DFT results

According to PBE0-D3(BJ)//ωB97X-D3(BJ), the dissociation of AlBrI into AlI and Br in the gas phase (remark: not checked against measurements) has a bond dissociation energy at 0 K of 2.56 eV. At the scalar-relativistic r2SCAN level, an isolated system of one neutral rhodium atom and one neutral silver atom (lowest-lying state found, central collision (b = 0), energy in the centre-of-mass frame) (remark: not checked against measurements) shows a distance of closest approach (at 1 eV) of 1.977 Å, a distance of closest approach (at 3 eV) of 1.874 Å, a distance of closest approach (at 10 eV) of 1.676 Å, a distance of closest approach (at 30 eV) of 1.445 Å, a distance of closest approach (at 100 eV) of 1.174 Å and a distance of closest approach (at 300 eV) of 0.929 Å.